r2SCAN+SOC predicts that Ta3S2 (Aem2) (remark: The undoped crystal's own electrons and holes change the coefficient by 10 μV/K or more up to 10²⁰ per cm³ at 300 K, up to 10²⁰ at 600 K and up to 10²¹ at 900 K, and the second set's often at heavier doping and lower temperature too. Those values hang on the overlap, and on giving electrons and holes the same relaxation time. r2SCAN can close a real gap. HSE06 gives these bands no gap) has a undoped carriers of each sign (300 K) of 6.4e+19 per cm³, a undoped carriers of each sign (600 K) of 1.4e+20 per cm³ and a undoped carriers of each sign (900 K) of 2.4e+20 per cm³.
r2SCAN+SOC gives SrAg2Si2 (I4/mmm) (remark: The undoped crystal's own electrons and holes change the coefficient by 10 μV/K or more up to 10²⁰ per cm³ at 300 K, up to 10²¹ at 600 K and up to 10²¹ at 900 K, and the second set's often at heavier doping and lower temperature too. Those values hang on the overlap, and on giving electrons and holes the same relaxation time. r2SCAN can close a real gap) a undoped carriers of each sign (300 K) of 6.6e+21 per cm³, a undoped carriers of each sign (600 K) of 6.6e+21 per cm³ and a undoped carriers of each sign (900 K) of 6.6e+21 per cm³.
HSE06 predicts that ErH3 (P-3c1) has a undoped carriers of each sign (300 K) of 3.1e+17 per cm³, a undoped carriers of each sign (600 K) of 3.5e+18 per cm³ and a undoped carriers of each sign (900 K) of 1e+19 per cm³.
HSE06+SOC predicts that ZrGeTe (P4/nmm) has a undoped carriers of each sign (300 K) of 7.5e+20 per cm³, a undoped carriers of each sign (600 K) of 7.8e+20 per cm³ and a undoped carriers of each sign (900 K) of 8.3e+20 per cm³.